DFT results

Crystal; Symmetry; System; Method; Remark; Result
yttrium scandate (YScO₃); No. 73; Scᵢ defect; HSE06; -; "transition level above valence band (0/-1) 4.99 eV; transition level below conduction band (0/-1) 0.65 eV; transition level above valence band (-1/-2) 5.17 eV; transition level below conduction band (-1/-2) 0.47 eV; transition level above valence band (-2/-3) 5.38 eV; transition level below conduction band (-2/-3) 0.25 eV"
beta-Mo₂NdRbO₈; -; Nb_Mo defect; r²SCAN with HSE06 band edges; "further charges may be stable; 4f levels left out"; "transition level above valence band (+1/-1) 1.51 eV; transition level below conduction band (+1/-1) 3.62 eV"
diindium tritelluride (In₂Te₃); No. 109; Sn_In defect; HSE06; further charges may be stable; "transition level above valence band (+1/-1) 1.05 eV; transition level below conduction band (+1/-1) 0.87 eV"
MgTe₂O₅; No. 60; Hᵢ defect; DD-RSH-CAM; -; "transition level above valence band (+1/-1) 2.78 eV; transition level below conduction band (+1/-1) 1.47 eV"
wurtzite ZnO; P63mc; F on O's site next to a vacancy of O; HSE06; -; "transition level above valence band (+3/+1) 1.19 eV; transition level below conduction band (+3/+1) 1.34 eV"
alpha-BeI2; Ibam; interstitial Cu; HSE06; -; "transition level above valence band (+1/-1) 3.17 eV; transition level below conduction band (+1/-1) 1.61 eV"
zirconium orthosilicate (ZrSiO₄); No. 141; La_Zr defect; PBE0; -; "transition level above valence band (+1/0) 0.52 eV; transition level above valence band (0/-1) 0.86 eV"
zinc-blende gallium(III) arsenide; -; Ga_As–In_Ga complex; r2SCAN; -; "transition level above valence band (+1/0) -0.01 eV; transition level above valence band (0/-1) 0.30 eV; transition level above valence band (-1/-2) 0.72 eV"
BaMg3(CO3)4; R32; interstitial H; r²SCAN with HSE06 band edges; -; "transition level above valence band (+1/-1) 3.59 eV; transition level below conduction band (+1/-1) 3.22 eV"
ferroelectric orthorhombic hafnia; -; Sr_Hf–Ti_Hf complex; HSE06; "the host may rearrange around Sr_Hf–Ti_Hf(+1); the host may rearrange around Sr_Hf–Ti_Hf(0)"; "transition level above valence band (+1/0) 0.65 eV; transition level below conduction band (+1/0) 5.44 eV"
CuGeAsS; R3m; Ge on Cu's site; HSE06; further charges may be stable; "transition level above valence band (+1/0) 0.37 eV; transition level below conduction band (+1/0) 0.02 eV"
NbKS₂; No. 194; P_S defect; r²SCAN with HSE06 band edges; -; "transition level above valence band (0/-1) 0.06 eV; transition level below conduction band (0/-1) 1.23 eV"